K$_{3}$AlS$_{3}$ (potassium aluminum sulfide) in #12 by r2SCAN+rVV10 → closest Al–S contact distance 2.22 angstrom, closest K–S contact distance 3.02 angstrom
HgGeF3 in P-1 by r2SCAN+rVV10 → closest Ge–F contact distance 1.74 angstrom, closest Hg–Ge contact distance 2.49 angstrom, closest Hg–Hg contact distance 2.90 angstrom
Rb$_{6}$AuBr$_{3}$Cl$_{2}$ in #12 by r2SCAN+rVV10 → closest Rb–Cl contact distance 3.30 angstrom, closest Rb–Br contact distance 3.36 angstrom, closest Rb–Au contact distance 3.39 angstrom
Fe$_{3}$O$_{2}$F$_{4}$ in #5 by r2SCAN+U → closest Fe–O contact distance 1.88 angstrom, closest Fe–F contact distance 1.99 angstrom
Y3Ga in Immm by r2SCAN → closest Y–Ga contact distance 3.03 angstrom
Zr2PtAl2 in P4/mbm by r2SCAN → closest Pt–Al contact distance 2.50 angstrom, closest Zr–Al contact distance 2.79 angstrom
Ca$_{2}$Rh$_{3}$PtSi$_{4}$ (calcium rhodium platinum silicide) in #115 by r2SCAN → closest Rh–Si contact distance 2.41 angstrom, closest Pt–Si contact distance 2.44 angstrom, closest Ca–Rh contact distance 3.11 angstrom
Y$_{2}$Rh$_{4}$Ge$_{3}$Sb in #115 by r2SCAN → closest Rh–Ge contact distance 2.41 angstrom, closest Rh–Sb contact distance 2.55 angstrom, closest Y–Ge contact distance 3.21 angstrom
CsGd(CO$_{3}$)$_{2}$ in #2 by r2SCAN → closest C–O contact distance 1.27 angstrom, closest Gd–O contact distance 2.33 angstrom, closest Cs–O contact distance 2.96 angstrom
intermetallic CoNi$_{2}$Zn in #65 by r2SCAN → closest Co–Ni contact distance 2.49 angstrom, closest Ni–Zn contact distance 2.49 angstrom
Sr4N2I in R-3m by r2SCAN+rVV10 → closest Sr–N contact distance 2.62 angstrom, closest Sr–I contact distance 3.42 angstrom
CsScP$_{2}$S$_{7}$ in #5 by r2SCAN+rVV10 → closest P–S contact distance 2.02 angstrom, closest Sc–S contact distance 2.57 angstrom, closest Cs–S contact distance 3.53 angstrom